Calculated properties

We ran r²SCAN on the Cu2GeSeS2(010) surface in #44 (Cu-terminated, with S beneath) and found that its surface energy σ is 0.41 J m-2.

We ran r²SCAN on the CaNiGa6(102) surface in #123 (Ga-terminated, with 2 Ga beneath) and found that its surface energy σ is 0.92 J m-2.

We ran r²SCAN on the (0001) surface of Y10IrAl3 in P63/mmc (ending in half a plane of Y over 3 Y) and found that its surface energy σ is 1.21 J m-2.

When the Sr2Cu2S3(310) surface in #12 (Cu-terminated, with Sr beneath) is calculated with r²SCAN, the surface energy σ is 0.35 J m-2.